Calculated properties

the gas-phase dissociation SbF2Cl → SbF2 + Cl | B2GP-PLYP-D3(BJ)//ωB97X-D3(BJ) (remark: not checked against measurements) | dissociation energy at 0 K 3.57 eV
Si-O bond breaking by HF<sub>2</sub>⁻ in the water-solvated Si(CH<sub>3</sub>)(OH)<sub>2</sub>-OSiH<sub>3</sub> cluster model of a low-permittivity organosilicate, 3 additional explicit water molecules, 1 M etchant, associative mechanism | PBE0-D3(BJ)/SMD//B3LYP-D4 (remark: this method missed its lab check; the change with temperature is unreliable) | log10 of the per-bond transition state theory rate in s⁻¹ at 80 °C in 1 M etchant 2.1
In<sub>4</sub>AsP<sub>3</sub> (space group P-43m), B on the P site, ordered alloy | DD-RSH-CAM | zero-phonon transition energy for hole capture by the q = -2 defect 0.60 eV | reorganization energy for hole capture by the q = -2 defect 0.23 eV | avg. phonon energy (h⁺ capture at q = -2) 21 meV | lower-bound estimate of the Huang–Rhys parameter S for hole trapping in charge state -2 11.1 | classical barrier for nonradiative hole capture in charge state -2 0.14 eV | photoluminescence peak energy for radiative recombination of a valence-band hole with the defect in charge state -2 0.36 eV
glassy Si<sub>4</sub>O<sub>5</sub>N<sub>2</sub>, reaction Si-N + H2O → Si-OH + H-N of one molecule with one Si-N bond, for one typical Si–N bond of length 1.73 Å, Si bound to 2 O and 2 N, departing N bound to 3 Si, Si–N–Si angles of 131° and 131° to this bond | PBE0-D3(BJ) on r²SCAN+rVV10 geometries (remark: the same calculation in r2SCAN+rVV10 missed its lab check on reaction energies; a learned potential made the glass; the attacked bond doesn't fully break) | energy of reaction from the separated gas molecule and glass, negative when energetically favored 0.26 eV
gaseous GeCl2(OMe), name: dichloro(methoxo)germanium | PBE0-D3(BJ)//ωB97X-D3(BJ) (remark: not checked against measurements) | vertical ionization energy 9.14 eV | adiabatic IE 8.06 eV | vertical electron affinity 2.36 eV | electron affinity (adiabatic) 3.41 eV | VDE (anion) 4.18 eV
Si(100)-(2×1)-H with singly H-terminated dimer atoms, reaction Si-H* + Si(nPr)Cl3 → Si-Si(nPr)Cl2* + HCl (ligand exchange on a hydrogen-ended surface), cell cross-section 1.18 nm² parallel to the surface | HSE06-D3(BJ)//r²SCAN+rVV10 (remark: not checked against measurements) | adsorption energy before reaction (negative if bound) -0.53 eV | reaction energy ΔE, separated reactants → separated products 0.21 eV | energy change from separated reactants to products still adsorbed on the surface -0.04 eV | desorption energy of the gaseous product 0.25 eV
Si(NH<sub>2</sub>)F<sub>2</sub>-N(SiH<sub>3</sub>)<sub>2</sub> + H2O reaction in aqueous solution (Si–N cleavage, silicon nitride cluster model), associative route in pure H₂O, 3 explicit waters in addition to the reactants | ωB97M-V/SMD//B3LYP-D4 (remark: this method missed its lab check) | electronic energy of adduct INT3 minus the sum of the electronic energies of the isolated reactants -80.0 kJ mol⁻¹ | electronic energy of the fourth transition state relative to the separated reactants (3 H transfers) -32.4 kJ/mol | relative electronic energy of intermediate 4 (adduct, separated reactants = 0) -96.0 kJ mol⁻¹ | ΔE<sub>el</sub>(TS5, Si–N cleavage) vs. separated reactants -84.9 kJ mol⁻¹ | E<sub>el</sub>(product complex) − E<sub>el</sub>(separated reactants) -118.4 kJ mol⁻¹
Si<sub>0.5</sub>Ge<sub>0.5</sub>(100)-(2×1) slab with every dimer atom bonded to a single F, etch step (*Si)SiF3 + F2(g) → *SiF + SiF4(g) (F2 breaking the last Si-Si back bond; once the site has reacted with 2 F2), Si site with initial bonds d(Si–F) = 1.56, 1.59 and 1.60 Å, d(Si–Si) = 2.34 Å, A<sub>cell</sub> = 1.22 nm² | r²SCAN+rVV10 (remark: not checked against measurements; one random arrangement of the alloy) | adsorption energy before reaction (negative if bound) -0.19 eV | overall reaction energy, separated reactants to separated products -7.65 eV
N-substituted o-Hf<sub>0.5</sub>Zr<sub>0.5</sub>O<sub>2</sub> (Pca2₁, polar) with N on 6.25% of anion sites and compensating vacancies on 3.12% of O sites, zero external stress, random alloy modelled by one Hf<sub>16</sub>Zr<sub>16</sub>O<sub>58</sub>N<sub>4</sub> SQS | DFT (LDA) (remark: the polar phase is strongly distorted) | mean static relative permittivity at constant strain 37.4 | static dielectric constant along the long a axis at fixed strain 21.9 | clamped static relative permittivity along b 30.1 | static dielectric tensor component ε<sub>33</sub> at fixed strain, with 3 along the polar axis c 60.3
I atom elimination from SnFI upon gas-phase electron capture to leave the SnF⁻ anion | r²SCAN-D4//ωB97X-D3(BJ) (remark: not checked against measurements) | reaction threshold energy from thermochemistry at 0 K 1.64 eV
β-Si3N4(0001) with 6.0 NH2 and 6.0 NH per nm², etch step (*N)2(*NH)GeF + HF(g) → (*N)2GeF2···*NH2 (HF adding across the Ge-N back bond (to *NH); Ge in place of the reacting Si atom), 1.50 nm² cell | HSE06-D3(BJ)//r²SCAN+rVV10 with a ωB97M-V cluster correction (remark: r2SCAN+rVV10 missed its lab check on barriers; a higher saddle may lie on the way) | activation energy from the adsorbed state 1.15 eV | saddle-point energy relative to the separated-reactant asymptote 0.43 eV | activation energy of the reverse reaction 0.46 eV
tetragonal (P42/nmc) ZrO2 with Ti on 12.5% of the cation sites, stress-free, one quasi-random Zr28Ti4O64 cell | r²SCAN+rVV10 | Ti effective coordination number 4.7 | average bond length of Ti 1.914 Å | Zr effective coordination number 6.4 | average bond length of Zr 2.138 Å | O effective coordination number 3.0 | average bond length of O 2.102 Å
molecular O<sub>2</sub> at an interstitial site in a-In-Zn-O (In:Zn atomic ratio 1:1), at a site beside a void where it rests at charge 0 as a triplet O2 molecule, with O bonded to In at 2.60 Å, and O bonded to Zn at 2.29 Å, Zn at 2.40 Å, Fermi level at the conduction band minimum, against O2 gas | DD-PBE0 (remark: a learned potential made the glass; not checked against measurements, and a related check on crystals missed; without dispersion; one site in one model; includes a lasting rearrangement of the glass) | E<sub>form</sub>, charge state -1 0.75 eV
the aqueous cleavage of the Ga-O bond of [Ga(H2O)5-OH2]³⁺ by water, 3 further explicit waters, in pure water, water exchange | r²SCAN-D4/SMD//B3LYP-D4 (remark: this method missed its lab check; continuum solvation is poor at so high a charge; ωB97M-V's barriers on metals are below measured ones) | largest free energy barrier at 25 °C measured from the reactants or any preceding minimum 49.8 kJ mol⁻¹ | log10 of the Eyring rate constant per bond (s⁻¹) in pure water at 25 °C 4.1
gas-phase release of a singly charged chlorine cation from TiCl(OH)<sub>3</sub>⁺ to form Ti(OH)<sub>3</sub> | ωB97M-V//ωB97X-D3(BJ) (remark: not checked against measurements) | ΔE<sub>diss</sub>(0 K) 6.55 eV
hydroxylated α-Al2O3(0001), with 15.3 bridging OH per nm², B atom (in B2H5; bonded to 4 H and B) of the adsorbed product of the step O-H* + B2H6 → O-B2H5* + H2, coverage 0.73 per nm² | r²SCAN+rVV10 (remark: the product may have lower forms) | smallest bonded B–H distance 1.19 Å | longest B–H bond length 1.28 Å | length of the B–B bond 1.80 Å | height z (z = 0 at the top heavy atom of the adsorbate-free surface) 2.7 Å